Computed values

gas-phase reaction Hf(CH3O)(MeCp)2(CH3) + SiH3NHSiH3 → Hf(N(SiH3)2)(CH3O)(MeCp)(CH3) + MeCpH, second reactant: a molecular model of an imide bridge; surface modeled: silicon nitride; MeCpH: 1-methylcyclopentadiene
functional: ωB97M-V//ωB97X-D3(BJ)
remark: not checked against measurements
ΔG_r at 1 bar and 300 °C: 25.4 kJ mol⁻¹
ΔG_r at 1 bar and 400 °C: 22.6 kJ mol⁻¹